HfO2(-111) (monoclinic, clean surface), surface Hf atom (bonded to 6 O, and to I of the adsorbate; 1.4 Å below the adsorbate-free surface's top heavy atom; one of 4 alike) beside reacted TiI4 (split into I3Ti (on Hf and O) and I (on Hf)), surface coverage 0.76 nm⁻² / r²SCAN ΔSCF on r²SCAN+rVV10 geometries (remark: its lab check passed, but had no case like this; other products may be lower; less sure for a transition metal in a compound) / Hf 4f7/2 core-level shift with respect to the substrate line: 0.15 eV / initial-state part of BE(Hf 4f7/2) − BE(substrate Hf 4f7/2): 0.22 eV / final-state (screening) contribution to the Hf 4f7/2 binding energy shift from the substrate line: -0.07 eV